{"compound": "AlInGa4P4As2", "space_group": "Cm", "system": "Si substituting for P (next to 1 Al and 3 Ga), 1 in 12", "method": "MACE-MPA-0+D3(BJ) (machine-learned potential)", "substitution energy [eV]": 1.28}
{"compound": "Cd2SSe", "space_group": "P1", "system": "P substituting for S (site 1 of 3), 1 in 6", "method": "vdW-DF", "remark": "doubtful: it includes the strain energy of another functional's geometry", "substitution energy [eV]": 2.42}
{"compound": "Hf2SiAs3", "space_group": "P-4m2", "system": "Pb substituting for As (8-fold site), 1 in 12", "method": "r²SCAN", "substitution energy [eV]": 2.28}
{"compound": "theta-Al2O3", "space_group": "C2/m", "system": "Si substituting for Al (6-fold site), 1 in 12", "method": "PET-OMAD-S (machine-learned potential)", "substitution energy [eV]": 2.51}
{"compound": "Cu2CdSiSe4", "space_group": "I-4", "system": "Bi substituting for Cd, 1 in 4", "method": "SevenNet-l3i5+D3(BJ) (machine-learned potential)", "substitution energy [eV]": 1.16}
{"compound": "AlInMgO4", "space_group": "R3m", "system": "point defect Si_Al, 1/4 substitution", "method": "r²SCAN", "substitution energy [eV]": 3.12}
{"compound": "SeTeZn2", "space_group": "P2", "system": "point defect S_Te (site 1 of 2), 1/6 substitution", "method": "GGA-PBE", "remark": "doubtful: it includes the strain energy of another functional's geometry", "substitution energy [eV]": -0.38}
{"compound": "AlAs6Ga5", "space_group": "R3", "system": "point defect O_As (site 4 of 4), 1/12 substitution", "method": "WC", "remark": "doubtful: it includes the strain energy of another functional's geometry", "substitution energy [eV]": -1.21}
{"compound": "CHfNZr", "space_group": "R3m", "system": "point defect Mo_Hf, 1/7 substitution", "method": "PET-OMat-S (machine-learned potential)", "substitution energy [eV]": 2.55}
{"compound": "Ag2BaS4Sn", "space_group": "I222", "system": "point defect Sb_Sn, 1/4 substitution", "method": "r²SCAN", "substitution energy [eV]": 1.74}
{"compound": "AlBAs2", "space_group": "#160", "system": "B-site Zn, site fraction 1/7", "method": "rSCAN", "remark": "doubtful: it includes the strain energy of another functional's geometry", "substitution energy [eV]": -1.17}
{"compound": "Mg7S8Zn", "space_group": "Cmmm", "system": "point defect Bi_Mg (site 1 of 4), 1/21 substitution", "method": "r²SCAN", "substitution energy [eV]": 4.89}
{"compound": "PtS2Se2Sn", "space_group": "Pm", "system": "point defect Sb_Sn, 1/4 substitution", "method": "optB88-vdW", "remark": "doubtful: it includes the strain energy of another functional's geometry", "substitution energy [eV]": 1.02}
{"compound": "CdSiCTe", "space_group": "R3m", "system": "In substituting for Cd, 1 in 7", "method": "MACE-MPA-0 (machine-learned potential)", "substitution energy [eV]": -0.83}
{"compound": "GeMg2N4Si", "space_group": "Pc", "system": "point defect C_N (site 1 of 4), 1/16 substitution", "method": "PBE+D3", "remark": "doubtful: it includes the strain energy of another functional's geometry", "substitution energy [eV]": 4.15}
{"compound": "Hf3Se8Ti", "space_group": "P2/m", "system": "point defect Br_Se (site 3 of 4), 1/16 substitution", "method": "r2SCAN+rVV10", "remark": "doubtful: it includes the strain energy of another functional's geometry", "substitution energy [eV]": -0.18}